First-principles data

We ran HSE06 on WCo2Ni (P4/mmm) and found that its bulk elastic modulus is 303 GPa.
When PbSe$_{2}$O$_{6}$ (P2$_{1}$/c, #14) is calculated with MACE-MPA-0 (machine-learned potential), the heat of formation is -0.97 eV per atom.
We ran PET-OMat-S (machine-learned potential) on Mg$_{2}$Zn$_{3}$CdSe$_{2}$Te$_{4}$ (C2, #5) and found that its heat of formation is -0.68 eV per atom.
When In$_{5}$P$_{4}$Sb (Imm2, #44) (biaxial ε$_{∥}$ = -2.4%, (100) plane) is calculated with HISS+SOC, the computed band-gap energy is 1.34 eV.
We ran HSE06 on Sc$_{2}$ZnAl (P4/mmm, #123) (remark: without LO-TO splitting) and found that its highest optical phonon frequency at Γ is 278 cm^-1.
When ZrAu2 (I4/mmm) is calculated with MACE-MPA-0 (machine-learned potential), the volume is 19.2 A^3/atom.
When Sc2MnFeAu8 (I4/mmm) is calculated with LDA (VWN), the average DOS within approximately ±0.4 eV of the Fermi level is 0.562 states/eV per atom, the degree of spin polarisation around E$_{F}$ is -32.09 % and the highest spin magnetic moment among all atomic sites is 3.924 μ_B.
We ran PET-OMat-S (machine-learned potential) on Mg$_{3}$Sc$_{3}$Pt$_{2}$ (P$\bar{6}$2m, #189) and found that its modulus of rigidity (Hill average) is 30.13 GPa, its VRH Young's modulus is 79.96 GPa, its C$_{11}$ is 117.9 GPa, its C$_{12}$ is 57.61 GPa, its C$_{13}$ is 61.98 GPa and its C$_{33}$ is 96.69 GPa.
When YNbSi (P4/nmm, #129) is calculated with OFR2, the computed band-gap energy is 0.00 eV.
When MgZn3Zr4Bi4 (I4mm) is calculated with PET-OMAD-S (machine-learned potential), the modulus of rigidity (Hill average) is 30.15 GPa, the VRH Young's modulus is 78.12 GPa, the highest zone-center phonon frequency of the computed cell is 281.5 cm^-1, the energy relative to the composition-weighted average of MgZrBi and ZnZrBi in their P4/nmm forms is 13.05 meV/atom, the Voigt-Reuss-Hill Poisson ratio ν$_{VRH}$ is 0.296 and the longitudinal wave speed c$_{L}$ in a polycrystal is 3.456 km/s.
We ran r2SCAN on SbNO (Cc, #9) (biaxial ε$_{∥}$ = +0.5%, (001) plane) (remark: without LO-TO splitting) and found that its highest optical phonon frequency at Γ is 886 cm^-1.
We ran PBEsol on NaBO$_{2}$ (Cmc2$_{1}$, #36) (+1.5% [010] uniaxial strain) and found that its strain energy is 0.505 meV/atom and its uniaxial stress σ (positive in tension) is 0.848 GPa.
We ran r2SCAN on Mg$_{2}$Zn$_{2}$S$_{3}$Te (Amm2, #38) (at p = 1 GPa) and found that its volume is 23.0 A^3/atom.
We ran r2SCAN on fluorite-type HgF$_{2}$ and found that its Voigt-Reuss-Hill Poisson ratio ν$_{VRH}$ is 0.412, its longitudinal wave speed c$_{L}$ in a polycrystal is 3.805 km/s, its transverse wave speed c$_{T}$ in a polycrystalline solid is 1.474 km/s and its θ$_{D}$^el is 204.7 K.
We ran LDA on NaIr$_{3}$B (P6/mmm, #191) and found that its average DOS within approximately ±0.2 eV of the Fermi level is 0.867 states/eV per atom.
When HfMo5Ga2 (P-4m2) is calculated with HSE06, the C$_{33}$ is 395.6 GPa, the C$_{44}$ is 64.62 GPa, the Voigt-Reuss-Hill Poisson ratio ν$_{VRH}$ is 0.310, the longitudinal wave speed c$_{L}$ in a polycrystal is 5.738 km/s, the transverse wave speed c$_{T}$ in a polycrystalline solid is 3.012 km/s and the θ$_{D}$^el is 401.2 K.
We ran HISS on Ba$_{2}$ZnF$_{6}$ (P$\bar{3}$m1, #164) (-0.75% [0001] uniaxial strain) and found that its computed band-gap energy is 9.46 eV.
We ran HSEsol on ZrPtCoZn (I$\bar{4}$m2, #119) and found that its lowest zone-centre optic mode frequency (negative when imaginary) is 140.9 cm^-1.
When Hf$_{4}$CN$_{3}$ (Pmmm, #47) is calculated with PET-OMAD-S (machine-learned potential), the bulk elastic modulus is 258 GPa.
We ran LAK on LaIrAl$_{6}$ (P4/mmm, #123) and found that its heat of formation is -0.63 eV per atom.
We ran PBEsol on MgLu$_{2}$C$_{2}$ (P$\bar{3}$m1, #164) and found that its volume is 14.8 A^3/atom.
We ran r2SCAN on Cs$_{2}$NaZnF$_{6}$ (Fm$\bar{3}$m, #225) and found that its volume is 16.5 A^3/atom.
We ran HISS on GeNb$_{3}$C$_{3}$Sn (Amm2, #38) and found that its volume is 16.5 A^3/atom.
We ran HSE06+D3(BJ) on C$_{5}$P$_{4}$ (R3c, #161) and found that its computed lowest direct band-gap energy E$_{dir}$ is 3.521 eV.